Within r²SCAN, cubic NH4At (110) (P-43m) (6.2 Å thin film) is found to have a CBM depth below vacuum of 2.18 eV.

BeCdGe2P4 (I-4) was studied in HSE, where its theoretical largest spacing between adjacent energy levels near the Fermi level equals 1.720 eV and its theoretical highest occupied to lowest unoccupied eigenvalue gap equals 1.720 eV.

Within vdW-DF-cx, Sn4Bi2P (R-3m) is found to have a lowest zone-centre optic mode frequency (negative when imaginary) of 37.05 cm⁻¹.

orthorhombic RbVO3 (010) (Pbcm) (22.6 Å thin film) was studied in GGA-PBEsol, where its CBM depth below vacuum equals 3.44 eV.

A sheet of monoclinic Ga6Te4SeS (Cm) (2L) was studied in N12 (remark: doubtful), where its VBM depth below vacuum equals 5.05 eV.

Within HSE, neutral Cu on the Ti site in tetragonal TiPtAuCu (I-4m2) (32-atom host supercell, chemical potentials taken from the elemental phases) (remark: doubtful: it includes the strain energy of another functional's geometry) is found to have a formation energy E_f of 1.12 eV.

Within DFT-LDA, Cr substituting for Mn in cubic Nb6MnAl (Pm-3) (1 out of 4) is found to have an electronic density of states near the Fermi level (within about 0.4 eV) of 0.829 states/eV per atom.

La2Se3 (R-3c) was studied in PET-OMat-S (machine-learned potential), where its average volume per atom equals 33.8 Å³ per atom.

Within PET-OMat-S (machine-learned potential), a neutral Be vacancy in BeAl2Te4 (I-4) (35-atom cell, from the pure elements) is found to have a formation energy E_f of 1.75 eV.

Within HSE, a sheet of Ga4TeSeS2 is found to have a theoretical largest spacing between adjacent energy levels near the Fermi level of 2.325 eV and a theoretical highest occupied to lowest unoccupied eigenvalue gap of 2.325 eV.

Sc5Ni4Zn (P4/mmm) was studied in r²SCAN, where its electronic density of states near the Fermi level (within about 0.2 eV) equals 0.676 states/eV per atom.

Within PBEsol+DMFT, Fe substituting for Co in tetragonal Mn2CoAl (P4mm) (1 out of 8) is found to have a largest local d moment surviving at long times in the paramagnet of 3.410 Bohr magnetons and a largest instantaneous d-shell magnetic moment of 3.602 Bohr magnetons.

A (10-10) film of RbVBr3 (~13 Å thick, outermost Rb replaced by Cs) was studied in DFT-LDA, where its workfunction equals 2.29 eV.

Within r2SCAN+rVV10, the (10-10) surface of Mg4NiAu2 (R-3m) (5.2 Å film) is found to have a surface energy γ of 1.31 J m-2.

tetragonal Y2ScGa9 (P4/mmm) was studied in rev-vdW-DF2, where its electronic density of states near the Fermi level (within about 0.4 eV) equals 0.375 states/eV per atom.

rhombohedral TaVCrC2 (11-20) (R3m) (5.9 Å thin film) was studied in GGA-PBEsol, where its surface energy γ equals 3.44 J m-2.